DFT results

intermetallic NiPdAu in No. 63; DFT-r2SCAN; ΔH$_f$: 0.00 eV atom⁻¹
C$_{10}$H$_6$O$_4$ in No. 14; r2SCAN+rVV10; ΔH$_f$: -0.23 eV atom⁻¹
yttrium magnesium palladium germanide Y$_3$Mg$_3$PdGe$_2$ in No. 189; DFT-r2SCAN; ΔH$_f$: -0.81 eV atom⁻¹
intermetallic Mg$_4$ZrPt$_5$ in No. 123; DFT-r2SCAN; ΔH$_f$: -0.93 eV atom⁻¹
KLiMn(CO3)(PO4) in P21; r2SCAN+U; ΔH$_f$: -2.21 eV atom⁻¹
intermetallic Mg$_4$NbRh$_5$ in No. 123; DFT-r2SCAN; ΔH$_f$: -0.52 eV atom⁻¹
intermetallic Y$_3$Ni$_2$Al$_7$ in No. 166; DFT-r2SCAN; ΔH$_f$: -0.62 eV atom⁻¹
C$_{13}$H$_{14}$Cl$_2$N$_4$OZn in No. 13; r2SCAN+rVV10; ΔH$_f$: -0.25 eV atom⁻¹